Simulation summary

Ca6AgGa5 intermetallic (Cmmm), (010) facet, 7.7 Å thick layer by HSEsol (remark: doubtful: it includes the strain energy of another functional's geometry) => surface energy per unit area 0.88 J/m2
CaMgAl intermetallic (P-62m), In_{Al} (next to 6 Ca and 3 Mg), substitution level 1/9 by DFT-LDA (remark: doubtful: it includes the strain energy of another functional's geometry) => substitution energy -0.72 eV
BaCaZn intermetallic (P4/nmm), (110) facet, 10.9 Å thick layer by GGA-PBEsol => work function Φ 2.63 eV
Pb2CdTeSe2 (C2) by HSE => average volume per atom 29.1 Å³ per atom
NbRu2Al intermetallic (Fm-3m), vanadium substituting for Nb, substitution level 1/8 by GGA-PBEsol => substitution energy 0.21 eV
copper indium disulfide (Pnma) by GGA-PBEsol => K0 79 GPa [experiment: CuInS2 (chalcopyrite, I-42d): bulk modulus 71.1 GPa]
Y3NiZn2Al3 intermetallic (P-62m), He_{i} (q = 0), 27-atom simulation cell by r²SCAN => maximum host-atom displacement 0.209 Å
zirconium tin sulfide ZrSnS4 (C2/c), 2D sheet, 1-layer-thick film by rev-vdW-DF2 => hole eff. mass (directional harmonic avg.) 0.460 m_0
WMoSiGe3 (Amm2), Si_{W} (q = 0), 36-atom supercell, referenced to the pure elements by r²SCAN => formation energy 4.49 eV
Ta (Im-3m), Sc substituting for Ta, 1 in 32 by GGA-PBEsol => substitution energy 0.79 eV
rubidium platinum selenide RbPt2Se3 (R-3m), V_{Rb} (q = 0), 24-atom supercell, referenced to the pure elements by r²SCAN => formation energy 3.21 eV
strontium manganese fluoride SrMn2F6 (P-31m) by PBEsol+DMFT => theoretical energy band gap 6.46 eV
tantalum boride Ta3B2 (P4/mbm), Ti_{Ta} (12-fold site), substitution level 1/18 by r²SCAN => lattice parameter a 6.169 Å, lattice parameter c 3.284 Å, average distance from the dopant site to its 12 nearest neighbors 2.697 Å, relative change in mean atomic volume -0.532 %
lanthanum monosilicide (Cmcm) by HSE => theoretical energy band gap 0.00 eV [experiment: LaSi (Pnma): band gap 0 eV (metallic, no gap)]
RhTeCl (C2/m), 2D sheet, 3-layer by DFT-LDA => ionization potential 5.41 eV
PtNi14Cu intermetallic (Amm2) by GGA-PBEsol => DOS near EF (about ±0.4 eV) 1.525 states/eV per atom, spin polarization around the Fermi energy -61.27 %, maximum atom-resolved spin moment 0.690 μ_B
FeCoPd4 intermetallic (P4/mmm) by EAM (force field) => elastic tensor component C44 86.58 GPa, isotropic Poisson ratio (VRH) 0.361, polycrystalline longitudinal elastic wave velocity vl 4.968 km/s, transverse wave speed cT in a polycrystalline solid 2.316 km/s, θD from elastic constants 324.2 K
Ti3TaAl4 (C2/m), Ga substituting for Al (site 1 of 2), 1 in 16 by TM (remark: doubtful: the cell isn't fully relaxed) => substitution energy -0.24 eV
barium manganese cobalt oxide Ba3Mn2CoO9 (R3m), V_{Ba} (q = 0) (site 1 of 3), 30-atom simulation cell by HSE => cell spin magnetic moment 4 μ_B, maximum atom-resolved spin moment 2.727 μ_B
ScZr2Bi intermetallic (Cmcm), (001) facet, 6.4 Å thick layer by r²SCAN => mean nearest-neighbour distance 2.996 Å, extent of the slab's atomic coordinates along the surface normal 4.479 Å, minimum nearest-neighbour distance 2.937 Å
Ga6AlN7 (Cm), neutral N vacancy (site 2 of 7), 28-atom cell, from the pure elements by r²SCAN+rVV10 => formation energy 4.31 eV
cesium tin bismuth antimonide Cs6Sn2BiSb5 (P1) by PET-MAD-S 1.6 (machine-learned potential) => K0 16 GPa
ZrPdIn2 (P4/mmm), neutral Zr-on-Pd antisite, 32-atom cell, from the pure elements by r²SCAN => formation energy 1.61 eV
strontium ruthenium iron germanide SrRuFeGe2 (I-4m2), V_{Sr} (q = 0), 25-atom simulation cell by GGA-PBEsol => DOS near EF (about ±0.4 eV) 0.776 states/eV per atom, spin polarization around the Fermi energy -42.93 %, cell spin magnetic moment 8.895 μ_B, maximum atom-resolved spin moment 2.036 μ_B